Calculated properties

Within r²SCAN+rVV10, the reaction Si-Si + H2S → Si-SH + H-Si of one molecule with one Si-Si bond in non-crystalline SiC hydrogenated to 42 at.% H (cell formula Si<sub>40</sub>C<sub>44</sub>H<sub>60</sub>) (reactant complex, at a typical 2.47 Å Si–Si bond, attacked Si bonded to 3 C and 1 Si, leaving Si to 3 C and 1 Si at 101°, 110° and 119° to the bond) (remark: the glass is a bond-switching model) is found to have a Bader charge on the attacked Si atom of 2.10 e, a net Bader charge on the departing Si of 1.95 e, a Bader charge on the S atom of the molecule of -0.12 e and a Bader charge of the transferred hydrogen of 0.03 e.